crystal & case & method & remark & result \\
\hline
bare Ru(0001) surface & reaction Hf(NMe2)4 → C8H23HfN4* + H* (by C-H scission; Hf(NMe2)4 = tetrakis(dimethylamido)hafnium) at a full inhibitor layer of ethanethiol (bound by EtSH → C2H5S* + ½ H2; 6.3 per nm²), surface cell area 1.57 nm², p = 10 Pa & transition-state theory on optB88-vdW//r²SCAN+rVV10 & not checked against measurements; with estimated vibrations & Arrhenius activation energy of the reaction from the adsorbed state (250 °C) 2.60 eV; log10 of the rate constant of the reaction from the adsorbed state in s⁻¹ (250 °C) -16.5; log10 of the reaction probability per collision (250 °C) -29.2 \\
methylated a-SiO$_2$ slab modeling SiOCH, bearing 2.8 Si-CH$_3$ groups and 1.4 OH groups per nm² & reaction O-H* + AlCl3 → O-AlCl2* + HCl, surface cell area 1.45 nm², p = 10 Pa & transition-state theory on ωB97M-V//r²SCAN+rVV10 & r2SCAN+rVV10 missed its lab check on sticking probabilities; a lower path may exist; one patch of a glass that a learned potential made; the slab may have a lower form & Arrhenius activation energy of the reaction from the adsorbed state (250 °C) 0.77 eV; log10 of the rate constant of the reaction from the adsorbed state in s⁻¹ (250 °C) 5.4; log10 of the reverse rate constant in s⁻¹ (250 °C) 11.2; log10 of the reaction probability per collision (250 °C) 0.0 \\
bare W(110) surface & reaction MoCp2H2 → MoH(C5H5)2* + H* (MoCp2H2 = bis(cyclopentadienyl)dihydridomolybdenum) at a full inhibitor layer of aniline (bound by aniline → C6H6N* + ½ H2; 2.0 per nm²), less one molecule per cell,, surface cell area 1.48 nm², p = 10 Pa & transition-state theory on rev-vdW-DF2//r²SCAN+rVV10 & not checked against measurements; an unconfirmed saddle; with estimated vibrations & Arrhenius activation energy of the reaction from the adsorbed state (250 °C) 0.08 eV; log10 of the rate constant of the reaction from the adsorbed state in s⁻¹ (250 °C) 12.3; log10 of the reverse rate constant in s⁻¹ (250 °C) 12.6; log10 of the reaction probability per collision (250 °C) 0.0 \\
bare Cu(111) surface & reaction [C5H4N]* + Ru(tmm)(CO)3 → [C5H4N]Ru(tmm)(CO)2* + CO (Ru(tmm)(CO)3 = tricarbonyl(trimethylenemethane)ruthenium) at a full inhibitor layer of pyridine (bound by pyridine → C5H4N* + ½ H2; 4.7 per nm²), surface cell area 1.48 nm², p = 10 Pa & transition-state theory on rev-vdW-DF2//r²SCAN+rVV10 & not checked against measurements; from a constrained structure, not a true saddle; with estimated vibrations & Arrhenius activation energy of the reaction from the adsorbed state (250 °C) 3.17 eV; log10 of the rate constant of the reaction from the adsorbed state in s⁻¹ (250 °C) -17.5; log10 of the reaction probability per collision (250 °C) -32.0 \\
amorphous Al$_2$O$_3$ with 7.2 OH per 100 Å² of surface & reaction [C6H5N]H* + Mo(NtBu)2(NMe2)2 → [C6H5N]Mo(NtBu)2(NMe2)* + HNMe2 (Mo(NtBu)2(NMe2)2 = bis(tert-butylimido)bis(dimethylamido)molybdenum) at a full inhibitor layer of aniline (bound by aniline + OH* → C6H6N* + H2O; 4.5 per nm²), less one molecule per cell,, surface cell area 1.11 nm², p = 10 Pa & transition-state theory on r²SCAN+rVV10 & not checked against measurements; crowded by its periodic images; one patch of a glass that a learned potential made; the slab has a lower form; with estimated vibrations & Arrhenius activation energy of the reaction from the adsorbed state (250 °C) 2.65 eV; log10 of the prefactor of the reaction from the adsorbed state in s⁻¹ (250 °C) 10.2; log10 of the rate constant of the reaction from the adsorbed state in s⁻¹ (250 °C) -15.3 \\
amorphous HfO$_2$ with 6.7 OH per 100 Å² of surface & reaction [C2F3O2]* + HfCp(NMe2)3 → NMe2* + [C2F3O2]Hf(C5H5)(NMe2)2* (HfCp(NMe2)3 = (cyclopentadienyl)tris(dimethylamido)hafnium) at a full inhibitor layer of CF3COOH (bound by CF3COOH + OH* → C2O2F3* + H2O; 4.2 per nm²), surface cell area 1.19 nm², p = 10 Pa & transition-state theory on HSE06-D3(BJ)//r²SCAN+rVV10 & not checked against measurements; an unconfirmed saddle; one patch of a glass that a learned potential made; with estimated vibrations & Arrhenius activation energy of the reaction from the adsorbed state (250 °C) 1.50 eV; log10 of the rate constant of the reaction from the adsorbed state in s⁻¹ (250 °C) -3.9; log10 of the reverse rate constant in s⁻¹ (250 °C) 3.8; log10 of the forward rate per site in s⁻¹, ignoring the reverse reaction (250 °C) -14.2 \\
amorphous Si3N4 with 4.3 NH2 and 4.3 NH per nm² & reaction C2F3O2* + H2 → CF3COOH + H* at a full inhibitor layer of CF3COOH (bound by CF3COOH + NH2* → C2O2F3* + NH3; 3.4 per nm²), 1.16 nm² cell, gas at 10 Pa & transition-state theory on rev-vdW-DF2//r²SCAN+rVV10 & r2SCAN+rVV10 missed its lab check on layers' densities and losses; its edge-sharing tetrahedra may be unusually reactive; one patch of a glass that a learned potential made; the slab has a lower form & Arrhenius activation energy of the reaction from the adsorbed state (250 °C) 1.91 eV; log10 of the rate constant of the reaction from the adsorbed state in s⁻¹ (250 °C) -8.4; log10 of the reverse rate constant in s⁻¹ (250 °C) -2.5; Arrhenius activation energy of desorption of the gaseous product (250 °C) 0.71 eV; log10 of the rate constant of desorption of the gaseous product in s⁻¹ (250 °C) 10.2; log10 of the reaction probability per collision (250 °C) -20.8 \\
bare Mo(110) surface & reaction Ru(EtCp)2 → C14H17Ru* + H* (by C-H scission; Ru(EtCp)2 = bis(ethylcyclopentadienyl)ruthenium) at a full inhibitor layer of pyridine (bound by pyridine → C5H4N* + ½ H2; 4.6 per nm²), surface cell area 1.54 nm², p = 10 Pa & transition-state theory on optB88-vdW//r²SCAN+rVV10 & not checked against measurements; the inhibitors move aside, over an unknown barrier; with estimated vibrations & Arrhenius activation energy of the reaction from the adsorbed state (250 °C) 1.74 eV; log10 of the rate constant of the reaction from the adsorbed state in s⁻¹ (250 °C) -3.9; log10 of the reverse rate constant in s⁻¹ (250 °C) 8.6; log10 of the reaction probability per collision (250 °C) -14.2 \\
TiN (100), bare & reaction RuO4 → RuO3* + O* at a full inhibitor layer of ethanethiol (bound by EtSH → C2H5S* + ½ H2; 5.0 per nm²), less one molecule per cell,, surface cell area 1.78 nm², p = 10 Pa & transition-state theory on optB88-vdW//r²SCAN+rVV10 & not checked against measurements; its electronic state is in doubt; other bonds change too; the inhibitors move aside, over an unknown barrier; with estimated vibrations & Arrhenius activation energy of the reaction from the adsorbed state (250 °C) 1.15 eV; log10 of the rate constant of the reaction from the adsorbed state in s⁻¹ (250 °C) 2.1; log10 of the reverse rate constant in s⁻¹ (250 °C) 10.1; log10 of the forward rate per site in s⁻¹, ignoring the reverse reaction (250 °C) 2.1 \\
amorphous TiO$_2$ with 4.1 OH per square nanometre, following O-H* + MoO$_2$Cl$_2$ → O-MoO$_2$Cl* + HCl & reaction MoO2Cl* + H2 → MoHO2* + HCl, surface cell area 1.46 nm², p = 10 Pa & transition-state theory on r²SCAN+rVV10 & not checked against measurements; one patch of a glass that a learned potential made; the precursor's own reaction is doubtful & Arrhenius activation energy of the reaction from the adsorbed state (250 °C) 1.21 eV; log10 of the prefactor of the reaction from the adsorbed state in s⁻¹ (250 °C) 9.2; log10 of the rate constant of the reaction from the adsorbed state in s⁻¹ (250 °C) -2.5; log10 of the reverse rate constant in s⁻¹ (250 °C) 7.8; Arrhenius activation energy of desorption of the gaseous product (250 °C) 0.37 eV; log10 of the prefactor of desorption of the gaseous product in s⁻¹ (250 °C) 15.0 \\